compound, space group, theory, result
ZrY2O5, No. 63, r2SCAN0, volume 15.4 Å³/atom
Be7Zn2HgTe10 (10-3), No. 5, r2SCAN+rVV10, ionization energy 5.49 eV
Bi6Sn2Zn3Cs2, No. 217, HSE, theoretical least direct gap 0.59 eV
Sr9O7, P-3m1, "phonons alone in PBEsol, at 300 K", mean free path of electrons at 300 K 10.7 nm